Computed values

Hf₂Fe₂RhPdAl₂ (P4̄m2) / mBEEF / DOS within ~0.2 eV of EF 0.311 states/eV per atom / spin polarisation of the electronic states near the Fermi level 90.50 % / largest atomic spin magnetic moment 0.935 μB